First-principles data

[binary-encounter-Bethe (BEB) theory on G0W0 levels//ωB97X-D3(BJ)] gaseous InHMe, name: hydrido(methyl)indium (remark: not checked against measurements): total ionization cross section at an incident electron energy of 8 eV = 0.137 Å², total ionization cross section at an incident electron energy of 10 eV = 0.551 Å², total ionization cross section at an incident electron energy of 12 eV = 1.17 Å², total ionization cross section at an incident electron energy of 15 eV = 2.25 Å², total ionization cross section at an incident electron energy of 20 eV = 4.13 Å², total ionization cross section at an incident electron energy of 30 eV = 6.52 Å²
[binary-encounter-Bethe (BEB) theory on G0W0 levels//ωB97X-D3(BJ)] gaseous Zn(dmae), name: (2-dimethylaminoethoxo)zinc (remark: not checked against measurements): total ionization cross section at an incident electron energy of 8 eV = 0.181 Å², total ionization cross section at an incident electron energy of 10 eV = 0.722 Å², total ionization cross section at an incident electron energy of 12 eV = 1.57 Å², total ionization cross section at an incident electron energy of 15 eV = 3.12 Å², total ionization cross section at an incident electron energy of 20 eV = 6.59 Å², total ionization cross section at an incident electron energy of 30 eV = 12.0 Å²
[binary-encounter-Bethe (BEB) theory on Hartree-Fock orbitals with an ωB97M-V threshold] gaseous V(NEtMe)4, name: tetrakis(ethylmethylamido)vanadium (remark: not checked against measurements): total ionization cross section at an incident electron energy of 8 eV = 0.138 Å², total ionization cross section at an incident electron energy of 10 eV = 0.810 Å², total ionization cross section at an incident electron energy of 12 eV = 2.04 Å²
[binary-encounter-Bethe (BEB) theory on G0W0 levels//ωB97X-D3(BJ)] gaseous Co(MeCp)2, name: bis(methylcyclopentadienyl)cobalt (remark: not checked against measurements): total ionization cross section at an incident electron energy of 8 eV = 0.334 Å², total ionization cross section at an incident electron energy of 10 eV = 1.52 Å², total ionization cross section at an incident electron energy of 12 eV = 3.03 Å², total ionization cross section at an incident electron energy of 15 eV = 6.53 Å², total ionization cross section at an incident electron energy of 20 eV = 13.6 Å², total ionization cross section at an incident electron energy of 30 eV = 24.1 Å²
[binary-encounter-Bethe (BEB) theory on G0W0 levels//ωB97X-D3(BJ)] gaseous MnI(CO)2, name: dicarbonyliodomanganese (remark: not checked against measurements): total ionization cross section at an incident electron energy of 8 eV = 0.0635 Å², total ionization cross section at an incident electron energy of 10 eV = 0.704 Å², total ionization cross section at an incident electron energy of 12 eV = 2.07 Å², total ionization cross section at an incident electron energy of 15 eV = 3.97 Å², total ionization cross section at an incident electron energy of 20 eV = 6.81 Å², total ionization cross section at an incident electron energy of 30 eV = 11.2 Å²
[binary-encounter-Bethe (BEB) theory on G0W0 levels//ωB97X-D3(BJ)] gaseous SnH2(NMe3), name: dihydrido(trimethylamine)tin (remark: not checked against measurements): total ionization cross section at an incident electron energy of 8 eV = 0.223 Å², total ionization cross section at an incident electron energy of 10 eV = 1.16 Å², total ionization cross section at an incident electron energy of 12 eV = 2.49 Å², total ionization cross section at an incident electron energy of 15 eV = 4.42 Å², total ionization cross section at an incident electron energy of 20 eV = 8.29 Å², total ionization cross section at an incident electron energy of 30 eV = 13.4 Å²
[binary-encounter-Bethe (BEB) theory on G0W0 levels//ωB97X-D3(BJ)] gaseous AlH(NH2), name: amidohydridoaluminium (remark: not checked against measurements): total ionization cross section at an incident electron energy of 8 eV = 0.00129 Å², total ionization cross section at an incident electron energy of 10 eV = 0.388 Å², total ionization cross section at an incident electron energy of 12 eV = 0.966 Å², total ionization cross section at an incident electron energy of 15 eV = 2.01 Å², total ionization cross section at an incident electron energy of 20 eV = 3.65 Å², total ionization cross section at an incident electron energy of 30 eV = 5.57 Å²
[binary-encounter-Bethe (BEB) theory on G0W0 levels//ωB97X-D3(BJ)] gaseous Rh(NH2), name: amidorhodium (remark: not checked against measurements): total ionization cross section at an incident electron energy of 8 eV = 0.111 Å², total ionization cross section at an incident electron energy of 10 eV = 1.13 Å², total ionization cross section at an incident electron energy of 12 eV = 2.34 Å², total ionization cross section at an incident electron energy of 15 eV = 4.03 Å², total ionization cross section at an incident electron energy of 20 eV = 6.36 Å², total ionization cross section at an incident electron energy of 30 eV = 9.14 Å²